Calculated properties

Compound	Symmetry	System	Method	Remark	Result
GeSiW	Amm2, orthorhombic	uniaxial strain ε = +2% along [010]	DFT (PBE)	doubtful	density of states within about 0.4 eV of the Fermi level 0.201 states/eV per atom
CSi9	Cm, monoclinic	-	GFN1-xTB (tight binding)	-	shear modulus (Hill average) 52.88 GPa; Young's modulus (Hill average) 134.7 GPa; Poisson's ratio (Hill average) 0.273; Vickers hardness (empirical estimate) 7.985 GPa; longitudinal speed of sound in a polycrystal 8.638 km/s; transverse speed of sound in a polycrystal 4.826 km/s
Ge5S4Se4Sn3	-	two-dimensional crystal	DFT (PBEsol)	-	hole mass (harmonic mean over directions) 0.193 m_e
AlLa2O6Tl	P4/mmm, tetragonal	-	PET-OMat-S (machine-learned potential)	-	volume 13.5 Å³/atom